Computed values

Task: estimate the r²SCAN+rVV10 result for Cr substituting for B (site 2 of 4) in B3Si [Imma, no. 74] (site fraction 1/24).
Answer: net spin magnetic moment per cell 3 μB and max. atomic spin moment m_s 2.481 μB

Task: estimate the r2SCAN result for a (0 1 0)-oriented HfPtSi2 surface [Pmn2_1, no. 31] (5.7 Å thick layer).
Answer: mean distance to the closest neighbouring atom 2.458 Å, distance between the top and bottom atomic planes of the slab 5.267 Å and minimum interatomic distance 2.371 Å

Q: What does HSEsol give for a (1 0 0)-oriented Pd8Au surface [I4/mmm, no. 139] (16.5 Å thick layer)?
A: The WF is 4.89 eV.

Q: What does MACE-MPA-0 (machine-learned potential) give for Heusler HfPd2Sn?
A: The VRH shear modulus G is 40.81 GPa, the VRH-averaged elastic modulus E is 112.0 GPa, the stiffness matrix element C11 is 175.6 GPa, the stiffness matrix element C12 is 131.6 GPa, the stiffness matrix element C44 is 61.66 GPa and the Poisson's ratio ν_H in the Hill approximation is 0.372.